Calculations on substitutional Bi on the Si site (site 3 of 4) in rhombohedral SnSi4C5 in No. 160 (1 out of 16) with PBEsol (remark: doubtful) yield an energy of substitution of 5.3 eV.
Calculations on trigonal Zn2SeTe(11-20) in No. 156 (slab thickness = 10.3 Å) with PBEsol yield a valence band maximum below the vacuum level of 5.4 eV.
Calculations on hexagonal Fe2SeTe in No. 187 with PBEsol yield a net spin moment of 0.8 μB per atom.
Experimentally, bulk SrSi2 (SrSi2 type, P4332) has a band gap of 0.04 eV (thermal gap from carrier density at 180-300 K, Hall carrier density). Calculations on rhombohedral SrSi2(11-20) in No. 166 (slab thickness = 3.9 Å) with PBEsol yield a computed energy band gap of 0.0 eV.
With PBE, we obtain for a (001) film of HfNi4As2 (about 8 Å thick (on the ordered crystal's own axes), with Co for the outermost Ni) a mean nearest-neighbour distance of 2.407 Å, a distance between the outermost atomic planes of 6.188 Å and a distance from a substituted site to the nearest host atom in the film of 2.331 Å.
Calculations on rhombohedral MoTiNH in No. 160 with PET-OMat-S (machine-learned potential) yield a wavenumber of the lowest-lying optical phonon at the Brillouin zone centre (negative if imaginary) of 189.6 1/cm.
Calculations on rhombohedral NbSi2C3 in No. 146 with PBE yield a density of electronic states g(E) within roughly 0.4 eV on either side of the Fermi level of 0.273 states/eV per atom.
When AlAs (F-43m) is measured, the electron affinity is 3.5 eV (approximate value). Calculations on zinc-blende AlAs(110) (slab thickness = 10.1 Å) with r2SCAN+rVV10 yield an electron affinity (EA) of 4.5 eV.